Computed values

Crystal; Space group; Theory; Band gap by QSGW with the vertex [eV]; Least direct gap by QSGW with the vertex [eV]
tetragonal SrLa₂Te₄; I4̄2d; QSGW with the vertex; 2.21; 2.21
rhombohedral Sc₃GaO₆; R3̄; QSGW with the vertex; 8.34; 8.41
rhombohedral Li₂Ta₄O₁₁; R3̄c; QSGW with the vertex; 6.33; 6.48